First-principles data

- pristine Si(100) in the p(2×2) buckled-dimer reconstruction after an uptake of 0.8 HBr nm⁻², recoil ejection of Br from the surface, outermost Br atom with 1 Br-Si bond to the surface, 4.988 eV recoil along the outward surface normal, 1.18 nm² cell, 0 K, single trajectory: r²SCAN molecular dynamics kinetic energy of the Br along the normal (at 16.19 fs) 4.16 eV, kinetic energy of the Br along the normal (at 33.79 fs) 3.03 eV, kinetic energy of the Br along the normal (at 53.59 fs) 2.07 eV, kinetic energy of the Br along the normal (at 77.79 fs) 1.33 eV, kinetic energy of the Br along the normal (at 106.39 fs) 0.95 eV, kinetic energy of the Br along the normal (at 141.59 fs) 0.75 eV
- initially bare monoclinic HfO2(-111), then modified (O replaced by 2 Br: 0.8 per nm²), recoil ejection of Br from the surface, Br atom 0.20 Å below the topmost atom, with 2 Br-Hf bonds to the surface, 5.881 eV recoil along the outward surface normal, 1.31 nm² cell, 0 K, single trajectory: r²SCAN molecular dynamics (remark: the fragment may still share charge with the slab where its flight was stopped) kinetic energy of the Br along the normal (at 129.37 fs) 1.62 eV
- clean Mo(110) + 4.8 Br/nm², recoil ejection of Br from the surface, single recoil event of 4.395 eV, outermost Br knocked outward at 0° to the surface normal, 3 Br-Mo bonds to the substrate, 0.84 nm² supercell at 0 K: r²SCAN molecular dynamics (remark: the fragment may still share charge with the slab where its flight was stopped) kinetic energy of the Br along the normal (at 16.59 fs) 3.77 eV, kinetic energy of the Br along the normal (at 35.61 fs) 2.79 eV, kinetic energy of the Br along the normal (at 53.97 fs) 2.09 eV, kinetic energy of the Br along the normal (at 79.98 fs) 1.44 eV, kinetic energy of the Br along the normal (at 111.11 fs) 1.04 eV, kinetic energy of the Br along the normal (at 140.53 fs) 0.85 eV